Simulation summary

1. V_O with 2 added F near the m-HfO2(001)/a-SiO2 interface, 0.6 Å into the amorphous SiO2 from interface 1: HSE06 (remark: one site in one model; not checked against measurements) binding energy (positive if bound) relative to 2 free F atoms (Fermi level at mid-gap of monoclinic HfO2) 8.32 eV, binding energy (positive if bound) relative to 2 free F atoms (Fermi level at the CBM of monoclinic HfO2) 11.50 eV
2. O vacancy with 2 F atoms added near the interface between Al2O3 and Ge(001), 0.4 Å into the amorphous Al2O3 from interface 1, the upper (001) face of Ge against Al2O3: r²SCAN (remark: one site in one model; not checked against measurements) EB (positive = exothermic binding) from 2 atomic F, same charge 0 on both sides of the reaction 9.18 eV, binding energy relative to 2 atomic F (positive if bound), EF = 0 at the Ge VBM 9.18 eV, binding energy relative to 2 free F atoms (positive if bound), Fermi level at mid-gap of Ge 9.18 eV, energy to remove 2 F atoms to the free-atom limit, Fermi level at the bottom of the Ge conduction band 9.18 eV
3. normal Ge–Ge bond carrying 2 additional F atoms close to the interface of Ge(001) with nitrided GeO2, 1.1 Å into the Ge from interface 2: HSE06 (remark: one site in one model; its rebonding leaves an atom further out short of a bond; includes a wider rearrangement of the stack; not checked against measurements) EB (positive = exothermic binding) from 2 atomic F, same charge +1 on both sides of the reaction 7.10 eV
4. complex of one oxygen vacancy and 2 fluorine atoms near the a-ZrO2/a-SiO2 interface, 0.3 Å into the amorphous ZrO2 from interface 1: HISS (remark: one site in one model; not checked against measurements) EB (positive = exothermic binding) from 2 atomic F, same charge 0 on both sides of the reaction 11.15 eV, binding energy of 2 F relative to free atoms (positive = bound), with the Fermi level at the conduction band minimum of amorphous ZrO2 11.15 eV
5. complex of one oxygen vacancy and 2 fluorine atoms near the a-SiO2/a-InGaZnO4 interface, 5.6 Å into the amorphous SiO2 from interface 1: HSE06 (remark: one site in one model; a lower state of another sort isn't counted; not checked against measurements) −ΔE for the capture of 2 free F atoms, EF at midgap of a-InGaZnO4 5.70 eV, binding energy of 2 F relative to free atoms (positive = bound), with the Fermi level at the conduction band minimum of amorphous InGaZnO4 8.19 eV